DFT results

Compound  Symmetry  Case  Theory  Remark  Result
WSi2 film grown by thermal ALD from successive WCl6, SiCl4 and H2 exposures, in that order, on Si-terminated tetragonal-phase WSi2(112)  -  doses: 10 Pa for 2 s then 100 Pa for 10 s then 100 Pa for 10 s, with 5 s purges  a mean-field microkinetic model on optB88-vdW//rev-vdW-DF2 (worse than guessing on published processes)  this model missed its lab check; some by-products' volatility is assumed; saturation is unsure, as dense layers rebuild the surface; no growth of WSi2, with solid WCl4 favoured; that may be false, as this functional puts deposition too far uphill  net Si growth per cycle (100 °C) 0.00 atoms/nm²; net W growth per cycle (100 °C) 0.00 atoms/nm²
Ru(0001) with 1.0×10¹⁴ O/cm² on its terrace  -  etch step *RuO3 + *O → RuO4(g) (the Ru is an adatom, and takes O from the terrace), 1.01 nm² surface cell  r2SCAN+rVV10  -  zero-point correction to the reaction energy (to the separated products) 0.00 eV
gaseous BeBr2  -  name: beryllium dibromide  binary-encounter-Bethe (BEB) theory on Hartree-Fock orbitals with an ωB97M-V threshold  not checked against measurements  peak total electron-impact ionization cross section 9.56 Å²; electron energy at the peak of the ionization cross section 61 eV
As-terminated GaAs(001) capped with Al2O3  -  As atom (bonded to 2 Ga at 2.49 to 2.54 Å and 1 As at 2.53 Å; 0.8 Å into the GaAs from the interface) in a stack  HSE06  one small model of the interface  intrinsic-atomic-orbital (IAO) charge of As (ground state) -0.10 e
aqueous [TeF(OH)3(H2O)]  -  distorted square pyramidal, singlet  B3LYP-D4/C-PCM with no outer waters  -  highest harmonic wavenumber 3834 cm-1
tantalum iron phosphide (TaFeP)  Pnma  structure optimized with r2SCAN, axes chosen so that c > a > b  PBEsol  -  ballistic conductance per area (across the (001) plane) 0.183 ×10¹⁵ S/m²; ballistic conductance per area (across the (100) plane) 0.179 ×10¹⁵ S/m²; ballistic conductance per area (across the (010) plane) 0.223 ×10¹⁵ S/m²; ballistic conductance per area (across the (110) plane) 0.209 ×10¹⁵ S/m²; ballistic conductance per area (across the (101) plane) 0.183 ×10¹⁵ S/m²; ballistic conductance per area (across the (011) plane) 0.219 ×10¹⁵ S/m²
amorphous phase of In-Ga-Zn-O with 2:1:3 cation stoichiometry  -  O atom (of a hydroxyl; neighbours In at 2.11 Å (which has 5 O), In at 2.25 Å (6 O); H at 0.980 Å; 0.98 Å from the defect) at interstitial H (charge -1; as a hydroxyl; nearest metals In at 2.5 Å, Zn at 2.7 Å, In at 2.8 Å, In at 2.8 Å and In at 3.1 Å)  LAK on r2SCAN geometries  such values missed their lab check; a learned potential made the glass; it may ionize in a larger cell; metals trap two of the electrons, and in HSE06 such forms are almost never as stable as charge +1; includes a lasting rearrangement of the glass  quadrupole coupling C_Q of ¹⁷O -6.12 MHz; field-gradient asymmetry η 0.48
gas-phase dipolar dissociation e⁻ + Se(CF3)2 → Se(CF3)⁻ + CF3⁺ + e⁻  -  -  PBE0-D3(BJ)//ωB97X-D3(BJ)  not checked against measurements  thermochemical threshold energy at 0 K 8.82 eV
wurtzite AlN with Mg on 8.33% of the cation sites and Hf on 8.33% of the cation sites  -  (0001) film at -3% biaxial strain, one quasi-random Al40Mg4Hf4N48 cell, single domain  r2SCAN  not checked against measurements  piezoelectric constant e33 1.24 C/m²; piezoelectric constant e31 -0.79 C/m²; piezoelectric constant e15 -0.53 C/m²; piezoelectric constant e31,f of a clamped film -1.18 C/m²
ZrO2(-111) (monoclinic phase, bare surface)  -  reaction Zr* + H(Me2amd)(g) → Zr(Me2amd)* + H* (on O) (Me2amd = N,N'-dimethylacetamidinate) at a top Zr atom (originally bonded to 6 O), 1.33 nm² surface cell  rev-vdW-DF2//r2SCAN+rVV10  not checked against measurements  reaction energy of the ligand's uptake -1.75 eV
amorphous oxide of In and Ga in the atomic ratio 3:1  -  O atom (bonded to 4 In; 3.09 Å from the defect) at an O vacancy holding two H (charge 0; as two H on metals; the missing O was bonded to 3 In; nearest metals In at 1.9 Å, In at 2.1 Å, In at 2.1 Å, In at 3.7 Å and In at 3.7 Å)  HSE06 on r2SCAN geometries  such values missed their lab check; a learned potential made the glass  quadrupole coupling C_Q of ¹⁷O -1.66 MHz
bare Cu(111) versus β-Si3N4(0001) with 6.0 OH and 6.0 NH per nm²  -  initial uptake of tetrakis(tert-butoxo)hafnium with no inhibitor, precursor pressure of 10 Pa  transition-state theory on r2SCAN+rVV10 (no better than guessing on published processes)  this method missed its lab check on sticking probabilities; first steps on ideal surfaces, not a film's selectivity; the limits are for a further step that takes 1 s or no time; the slab has a lower form; this approach missed its lab check on selectivity  lower limit of log10 of the uptake rate on Cu(111) over that on hydroxylated Si3N4 (350 °C) 0.9; upper limit of log10 of the uptake rate on Cu(111) over that on hydroxylated Si3N4 (350 °C) 4.6